DFT results

ωB97M-V/SMD//B3LYP-D4 gives Ga–As oxidation by H2O2(aq) in GaAs modeled as the Ga(OH)2(H2O)-AsH2 cluster (stepwise oxidation mechanism, 6 additional explicit waters, etchant concentration 1 mol/L) (remark: this method missed its lab check; probably too high, as this functional overestimates saddles with a long O-O bond; includes the metal's uptake of water; the metal may hold too few waters) a relative electronic energy of TS2 (As-O forming, Ga-As breaking, O-O breaking, H transfer) vs. separated reactants of 38.8 kJ mol⁻¹.

ωB97M-V/SMD//B3LYP-D4 predicts that the aqueous cleavage of the Si-Si bond of SiF-Si at a corner of a ten-atom cage cut from silicon and capped with H, as on a (111) face (a cluster model of silicon) by F⁻ (1 M etchant, 3 more waters treated explicitly, associative channel) (remark: this method missed its lab check; no saddle was found, so a constrained structure stands in for it) has a ΔEel(TS2, Si–Si cleavage) vs. separated reactants of -0.8 kJ mol⁻¹.